[DFT (r2SCAN)] GaIn5P5Sb (Pmm2, orthorhombic): formation enthalpy = -0.3 eV per atom
[DFT-PBEsol] Cu3K2P2Rb (R-3m, rhombohedral): formation enthalpy = -0.3 eV per atom
[PET-OMat-S (machine-learned potential)] MgRh6Pd (C2/m): formation enthalpy = -0.1 eV per atom
[SCAN+rVV10] L12 MnPt3: formation enthalpy = -0.6 eV per atom
[SevenNet-l3i5 (machine-learned potential)] Ca6Ga2O (Fm-3m, cubic): formation enthalpy = -0.8 eV per atom
[DFT (r2SCAN)] Al2Ga2InP5 (C222_1, orthorhombic): formation enthalpy = -0.6 eV per atom
[DFT-PBEsol] Fe4IrPd3 (P4/mmm, tetragonal): formation enthalpy = 0.0 eV per atom
[DFT-PBEsol] Ti3MoCo3Al (P-6m2): formation enthalpy = -0.1 eV per atom
[hybrid DFT (HSE06)] Fe5Hf (F-43m, cubic) (remark: doubtful: it includes the strain energy of another functional's geometry): formation enthalpy = 0.0 eV per atom
[DFT (r2SCAN)] PtSi3Zr (P2/m, monoclinic): formation enthalpy = -0.7 eV per atom
[DFT-PBEsol] Ge3O8Sn (C2/m, monoclinic): formation enthalpy = -1.8 eV per atom
[MACE-MPA-0 (machine-learned potential)] AlGa (R-3m, rhombohedral): formation enthalpy = 0.0 eV per atom